[BEEF-vdW] Fe5Co2Ni in I4/mmm (remark: doubtful: it includes the strain energy of another functional's geometry): energy of formation = 0.0 eV/atom
[SevenNet-0 (machine-learned potential)] TaCo₂N₃ in C2/m (remark: without LO-TO splitting): top optical phonon = 533 cm-1
[WC] ZrAl3-type InPd₃ in I4/mmm, uniaxial [001] strain of +1.5% (remark: doubtful: the average over energy may be far from the value at the Fermi level itself, and can even change the other way): density of states within about 0.2 eV of the Fermi level = 0.440 states/eV per atom
[WC] W₃HfN₄ in C2/m: density of states within about 0.2 eV of the Fermi level = 0.392 states/eV per atom
[PBEsol] AlCu₅Co₂ in R3̄m, uniaxial [0001] strain of +1.5%: volume = 12 Å³/atom
[LDA] In5Ga3Te8 in Pm, +1.5% biaxial strain in the (001) plane (remark: doubtful): energy relative to the unstrained cell = 3.665 meV/atom
[LDA] TaBa₃S₆ in C2/m: density of states within about 0.2 eV of the Fermi level = 0.832 states/eV per atom
[r2SCAN] Cu₃NiPt₄ in P4/mmm, uniaxial [100] strain of +1.5%: density of states within about 0.2 eV of the Fermi level = 0.638 states/eV per atom, spin polarisation near the Fermi level = -32.69 %, largest spin moment on one atom = 1.115 μB, energy relative to the unstrained cell = 1.174 meV/atom, uniaxial stress, positive in tension = 2.132 GPa
[BEEF-vdW] MnFe2Pt2Pd5 in P4/mmm, on the lattice of MnFe2Pt2Ni5: net moment = 1.0 μB/atom
[OFR2] Al₃FeSc₄ in P4/mmm, +2.4% equibiaxial strain in (001): density of states within about 0.2 eV of the Fermi level = 0.361 states/eV per atom, mean in-plane stress, positive in tension = 2.244 GPa
[rev-vdW-DF2] AlNb₂ in I4/mmm: calculated band gap = 0.0 eV; vs experiment: AlNb2 (P42/mnm): band gap 0 eV (a metal, no gap)
[r2SCAN] In₃BP₄ in R3m: energy of formation = -0.1 eV/atom
[r2SCAN] ZnRh₂Ba₂ in R3̄m: volume = 33 Å³/atom
[r2SCAN] AgWSr₂O₆ in C2/m, uniaxial [001] strain of +1.2%: lattice constant a = 10.27 Å, lattice constant b = 5.556 Å, lattice constant c = 5.716 Å, density = 6.744 g/cm³, mean distance to the nearest neighbour = 2.055 Å, shortest distance from Sr to its first shell of neighbours = 2.461 Å
[PBEsol+U] Zn₂SeO in P4̄m2: calculated band gap = 0.9 eV
[PBEsol] ZnHgSeTe in R3m: lowest optical phonon at the zone centre (negative if imaginary) = 30.45 cm⁻¹